| compound | case | functional | remark | stable charge state at the VBM of amorphous In3GaZn2O8 [e] | thermodynamically stable charge state for E_F at the a-In3GaZn2O8 CBM [e] |
|---|---|---|---|---|---|
| oxygen vacancy near the a-Al2O3/a-In3GaZn2O8 interface | at a depth of 1.4 Å in amorphous In3GaZn2O8 from interface 2, with 1 Ga, 2 In and 1 Zn nearest neighbors | DFT-HSE06 | one site in one model; shallow levels aren't counted; a lower structure may be missing | 2 | 0.00 |
| near-interfacial O_i defect in an a-HfO2/a-In3GaZn2O8 stack | 0.4 Å into the amorphous In3GaZn2O8 from interface 1, bonded to 1 Hf + 1 O + 2 Zn at charge 0, bonded to 2 In + 2 Zn at charge -2 | DFT-r2SCAN | one site in one model; shallow levels aren't counted | 0.00 | -2 |